At the ωB97X-D3(BJ) level, the transition state of the gas-phase protolysis SiBr3NH2 + NH3 → SiBr2(NH2)2 + HBr (singlet path) shows a H···Br separation in the nascent bond of 2.02 Å and a Mayer bond order of the forming H-Br bond of 0.32.

At the ωB97X-D3(BJ) level, the activated complex in the gas-phase protolytic reaction between SiBr$_4$ and CH$_3$CH$_2$OH that yields SiBr$_3$OCH$_2$CH$_3$ and HBr (reaction path with 2S+1 = 1) shows a H···Br separation in the nascent bond of 1.86 Å and a Mayer bond order of the forming H-Br bond of 0.38.

At the ωB97X-D3(BJ) level, the pre-reaction complex of the gas-phase protolysis BBr$_3$ + CH$_3$CH$_2$OH → BBr$_2$OCH$_2$CH$_3$ + HBr (singlet spin state) shows a separation of the hydrogen and bromine atoms between which the reaction forms a bond of 2.67 Å and a MBO of the H–Br bond that forms in the reaction of 0.03.

At the ωB97X-D3(BJ) level, the pre-reaction complex of the gas-phase protolysis Sc(NH$_2$)$_2$Br + NH$_3$ → Sc(NH$_2$)$_3$ + HBr (singlet spin state) shows a separation of the hydrogen and bromine atoms between which the reaction forms a bond of 3.18 Å and a MBO of the H–Br bond that forms in the reaction of 0.00.